r2SCAN+rVV10 run on Ba2LaN2 [C2/m] finished: N(E) within ~0.4 eV of E_F = 0.310 states/eV per atom
MS-B86bl run on TiCu2Al3 [Pm], neutral Cu vacancy (9-fold site), 24-atom supercell finished: N(E) within ~0.4 eV of E_F = 0.445 states/eV per atom
r2SCAN+D3(BJ) run on TiSnPt2Se8 [P3m1] finished: N(E) within ~0.4 eV of E_F = 0.194 states/eV per atom
r2SCAN+rVV10 run on Ni6Pd2Sn3Sb [Pmm2] finished: N(E) within ~0.4 eV of E_F = 0.622 states/eV per atom
EV93 run on TiWCoPtSi4 [Cm] finished: N(E) within ~0.4 eV of E_F = 0.533 states/eV per atom
HSE run on PtPdAuBi [F-43m], Pb dopant on a Bi site, 1/8 substitution (remark: doubtful) finished: N(E) within ~0.4 eV of E_F = 0.270 states/eV per atom
GGA-PBEsol run on LiFePb2O6 [R3], neutral antisite Li on the Pb sublattice (site 1 of 2), 40-atom supercell finished: N(E) within ~0.4 eV of E_F = 0.271 states/eV per atom, spin polarization ratio near the Fermi energy = -73.87 %, total spin magnetic moment of the cell = 7.47 μB, maximum spin magnetic moment on a single atom = 1.704 μB
HSE run on Y3SeS2 [P-3m1], neutral interstitial S, 24-atom supercell finished: N(E) within ~0.4 eV of E_F = 0.363 states/eV per atom
rev-vdW-DF2 run on Ca2Ni2Zn [Immm], neutral Ni vacancy, 40-atom supercell finished: N(E) within ~0.4 eV of E_F = 0.557 states/eV per atom
HSE03 run on Ti3NbN [R-3m], W dopant on a Nb site, 1/7 substitution finished: N(E) within ~0.4 eV of E_F = 0.474 states/eV per atom
HSE run on Ru2Ni3PtAl6 [P4/mmm], Ag dopant on a Ru site, 1/8 substitution finished: N(E) within ~0.4 eV of E_F = 0.248 states/eV per atom
r²SCAN run on La2RuNi3Si4 [P-4m2], neutral La vacancy, 30-atom cell finished: N(E) within ~0.4 eV of E_F = 0.447 states/eV per atom
HSE12 run on Rh3Ni2 [I4/mmm], neutral Ni-on-Rh antisite (next to 8 Ni and 4 Rh), 25-atom cell (remark: doubtful: the cells may be in different spin or electronic states, so their differences needn't come from the stated change) finished: N(E) within ~0.4 eV of E_F = 0.428 states/eV per atom
DFT-LDA run on V3Ga2N [P4132], C dopant on a N site, with 25% carbon finished: N(E) within ~0.4 eV of E_F = 0.634 states/eV per atom
LAK run on ZrTi2PdSi4 [Pm], Ge dopant on a Si site (next to 2 Pd, 2 Si and 4 Ti), with 12.5% germanium finished: N(E) within ~0.4 eV of E_F = 0.444 states/eV per atom
GGA-PBEsol run on Sc4TiAl3 [P4/mmm], neutral Ti vacancy, 32-atom supercell finished: N(E) within ~0.4 eV of E_F = 0.772 states/eV per atom, spin polarization ratio near the Fermi energy = 2.28 %, total spin magnetic moment of the cell = 8.574 μB, maximum spin magnetic moment on a single atom = 1.638 μB
r²SCAN run on Ca2Pt4ZnSi3 [P-4m2], neutral antisite Ca on the Zn sublattice, 40-atom supercell finished: N(E) within ~0.4 eV of E_F = 0.475 states/eV per atom
r²SCAN run on FeRh4 [I4/mmm] (remark: not the ground state) finished: N(E) within ~0.4 eV of E_F = 1.200 states/eV per atom, spin polarization ratio near the Fermi energy = -4.43 %, maximum spin magnetic moment on a single atom = 3.288 μB
r2SCAN+rVV10 run on MnCu2O5 [C2/m], neutral Mn-on-Cu antisite (4-fold site), 32-atom cell finished: N(E) within ~0.4 eV of E_F = 0.250 states/eV per atom, spin polarization ratio near the Fermi energy = 64.67 %, total spin magnetic moment of the cell = 7.995 μB, maximum spin magnetic moment on a single atom = 2.801 μB
r2SCAN+rVV10 run on CdO [Fm-3m], Ni substituting for Cd, 1 in 16 (remark: doubtful: the average over energy may be far from the value at the Fermi level itself, and can even change the other way) finished: N(E) within ~0.4 eV of E_F = 0.203 states/eV per atom
r2SCAN+SOC run on Cu3AuAg2In4Sn2 [Fmm2] finished: N(E) within ~0.4 eV of E_F = 0.334 states/eV per atom
GGA-PBEsol run on Cr5Ir [P4/mmm], Fe dopant on an Ir site, 1/4 substitution finished: N(E) within ~0.4 eV of E_F = 1.059 states/eV per atom, spin polarization ratio near the Fermi energy = 3.44 %, total spin magnetic moment of the cell = 0.579 μB, maximum spin magnetic moment on a single atom = 1.977 μB
GGA-PBEsol run on CuAg3Ge2S6 [P1] finished: N(E) within ~0.4 eV of E_F = 0.147 states/eV per atom, E_mix (ref. Cu2GeS3 and Ag2GeS3, both Imm2) = 4.817 meV per atom
r²SCAN run on Ti5Ge [C2/m], Ta dopant on a Ti site (site 1 of 3), 1/30 substitution finished: N(E) within ~0.4 eV of E_F = 1.122 states/eV per atom